When monoclinic yttrium indium bromide (YInBr4) (space group C2/m, No. 12) is calculated with r2SCAN+rVV10, the formation energy is -1.63 eV/atom. When La3Cu2Ga4 (space group C2/m) is calculated with DFT (r2SCAN), the interband ε2 (3 eV) is 11 and the interband ε2 (5 eV) is 8.4. We ran DFT (r2SCAN) on rhombohedral Mg2Al3Sn intermetallic (space group R-3m, No. 166) and found that its width of hyperbolic range is 0.00 eV and its mean interband ε2 from 800 to 2500 nm is 66. We ran DFT (r2SCAN) on Cs2Pu3O8(TeO3)2 (space group P-1) and found that its volume is 19.3 Å³/atom.